Formula, Symmetry, Theory, Enthalpy of formation [eV/atom], measured
CeThRu4B4, "F222, orthorhombic", r²SCAN, -0.62, -
InBr, "P4/nmm, tetragonal", optB86b-vdW, -0.67, InBr (Cmcm): formation enthalpy = -175.3 kJ/mol (298.15 K)
InHSeS, "Cmc21, orthorhombic", r2SCAN+rVV10, -0.50, -
LaCd2I7, "C2/m, monoclinic", HSE06+D3, -1.10, -
ScIn(PO4)2, I-4m2, r²SCAN, -2.69, -
Sc2ZrSi2, "P4/mbm, tetragonal", r²SCAN, -0.75, -
CsCo2NbS6, "C2, monoclinic", r²SCAN, -0.89, -
orthorhombic YbPdSn, -, r²SCAN, -0.89, -
NaCuMnS2, P3m1, r2SCAN+rVV10, -0.95, -
alpha-LiGaO2, R-3m, r2SCAN+rVV10, -2.23, -
Rb3TlCl4, "R-3m, rhombohedral", r2SCAN+rVV10, -2.01, -
CaPb3I8, "R-3m, rhombohedral", r2SCAN+rVV10, -1.01, -
K3CuI4, I-43m, r2SCAN+rVV10, -1.26, -
RbBaP, P63/mmc, r2SCAN+rVV10, -0.89, -
MgSe2, Pnnm, r2SCAN+rVV10, -0.96, -
LaRuP, "I41md, tetragonal", r²SCAN, -1.06, -